At the LDA level, Lu4S4TeSe in No. 12 shows an electron effective mass m* of 0.34 m0. At the r2SCAN+D3(BJ) level, As2Se3 in No. 164 shows a formation energy of -0.1 eV atom⁻¹. Experiment gives As2Se3 (phase not stated) a formation enthalpy of -102.6 kJ/mol. At the r2SCAN+rVV10 level, LiHfPtGa in F-43m shows a m_h* (harmonic average over directions) of 0.565 m0. At the TASK level, Cs2HfBrI5 in No. 107 (remark: doubtful) shows a m_h* (harmonic average over directions) of 0.980 m0. At the r²SCAN level, InGa2AlSb4 in P-42m (remark: without LO-TO splitting) shows a highest phonon wavenumber at q = 0 (without LO–TO splitting) of 310 cm⁻¹. According to AM05, LaTeF in No. 194 has a K_0 of 70 GPa. According to PBEsol, CsAgF5 in No. 12 (remark: doubtful) has an a-axis length of 11.04 Å. At the r²SCAN level, AgAlSeTe in No. 9 shows a cell volume per atom of 28 A^3/atom. According to HSE06+D3(BJ), Zr2TiSnS6Se2 in No. 8 has a formation energy of -1.4 eV atom⁻¹. At the PBEsol level, HgCdSTe in P3m1 shows a single-crystal elastic constant C44 of 11.29 GPa, a polycrystalline Poisson's ratio ν (Hill average) of 0.369, a longitudinal sound velocity v_l (polycrystalline) of 3.161 km/s, a transverse wave speed c_T in a polycrystalline solid of 1.441 km/s and a Debye temperature derived from elastic moduli of 156.5 K. At the PBEsol level, Ti4AgAl3 in No. 139 shows a formation energy of -0.3 eV atom⁻¹. At the PBEsol+D3(BJ) level, CsBrF6 in No. 166 shows a formation energy of -1.7 eV atom⁻¹. At the PBEsol level, MgSnF6 in No. 225 shows a polycrystalline Poisson's ratio ν (Hill average) of 0.291, a longitudinal sound velocity v_l (polycrystalline) of 6.127 km/s, a transverse wave speed c_T in a polycrystalline solid of 3.326 km/s and a Debye temperature derived from elastic moduli of 443.9 K. According to LAK, ScV2B6 in No. 191 has a cell volume per atom of 9 A^3/atom. According to PET-OMAD-S (machine-learned potential), CsLuSSe in No. 160 has a G_VRH of 20.99 GPa, an aggregate Young's modulus Y (VRH) of 53.77 GPa, a single-crystal elastic constant C11 of 61.93 GPa, a single-crystal elastic constant C12 of 30.25 GPa, a single-crystal elastic constant C13 of 23.57 GPa and a single-crystal elastic constant C33 of 92.64 GPa. At the PBEsol level, CoCu8 in No. 139 shows a single-crystal elastic constant C13 of 152.4 GPa, a single-crystal elastic constant C33 of 211.1 GPa, a single-crystal elastic constant C44 of 101.1 GPa, a largest on-site spin moment of 1.137 μB, a polycrystalline Poisson's ratio ν (Hill average) of 0.341 and a longitudinal sound velocity v_l (polycrystalline) of 5.215 km/s. According to PBEsol, Th4SiGe3Se4 in No. 12 has a cell volume per atom of 23 A^3/atom. At the PBEsol level, LuCuO2 in No. 166 (+2% (10-10) biaxial strain) shows a lowest optical phonon frequency at Γ (imaginary shown as negative) of 109.0 cm⁻¹. According to PET-MAD-S 1.6 (machine-learned potential), ScBi2S4Br in No. 12 has a lowest optical phonon frequency at Γ (imaginary shown as negative) of 38.62 cm⁻¹. According to PBEsol, YZn2SbO6 in No. 146 has a G_VRH of 62.07 GPa, an aggregate Young's modulus Y (VRH) of 162.8 GPa, a single-crystal elastic constant C11 of 262.8 GPa, a single-crystal elastic constant C12 of 129.1 GPa and a single-crystal elastic constant C13 of 91.19 GPa. At the MACE-MPA-0 (machine-learned potential) level, Ta2Ti4C3N3 in P3m1 shows a G_VRH of 159.0 GPa, an aggregate Young's modulus Y (VRH) of 396.9 GPa, a single-crystal elastic constant C11 of 552.1 GPa, a single-crystal elastic constant C12 of 169.1 GPa, a single-crystal elastic constant C13 of 122.5 GPa and a single-crystal elastic constant C33 of 447.2 GPa. According to GW (G0W0 from PBE), half-Heusler ScAuSn (P = 3 GPa) has a calculated electronic band gap of 0.2 eV. According to PBEsol, K2TiTeO6 in No. 225 has a cell volume per atom of 12 A^3/atom. At the LDA level, hexagonal MnCoGe in No. 194 (+2.4% biaxial strain parallel to (10-10), zero out-of-plane strain) shows a magnetic moment of 1.1 μ_B/atom. In experiments on unstrained MnCoGe (Ni2In type, P63/mmc), the saturation moment per atom is 0.92 μB. According to PBEsol, Ga3N2P in No. 157 has a formation energy of -0.3 eV atom⁻¹. According to r²SCAN, V3PtN in No. 221 (remark: without LO-TO splitting) has a highest phonon wavenumber at q = 0 (without LO–TO splitting) of 708 cm⁻¹. According to r2SCAN+D4, InAl3AsSb3 in No. 8 (+3% biaxial strain parallel to (001), zero out-of-plane strain) has a strain energy per atom of 20.37 meV per atom and an average of the two in-plane principal stresses (tension taken as positive) of 3.561 GPa. At the PET-OMat-S (machine-learned potential) level, Mg5CdS3Se3 in No. 25 shows a formation energy of -1.2 eV atom⁻¹. At the LDA level, HfZr2Ti3Al6 in C2/m shows a N(E) within ~0.4 eV of E_F of 0.829 states/eV per atom. At the r²SCAN level, Sb2GeO5 in No. 36 shows a formation energy of -1.5 eV atom⁻¹. According to HSE06, Sr6SeTe3S2 in No. 5 has a calculated electronic band gap of 2.5 eV. According to PBEsol, Ti2CrN in No. 164 has a cell volume per atom of 12 A^3/atom.